Computed values

We ran PET-MAD-S 1.6 (machine-learned potential) on rhombohedral Ta2Nb2SiC2 (R3m, rhombohedral) (ordered, space group R3m, 21% unlike pairs) and found that its total energy minus that of the R3m configuration in which 43% of pairs are unlike is -12.62 meV per atom. When MgHg2Zn2Te5 (R3m) (R3m order with 29% unlike pairs) is calculated with DFT (PBEsol), the total energy minus that of the R3m configuration in which 43% of pairs are unlike is 0.106 meV per atom.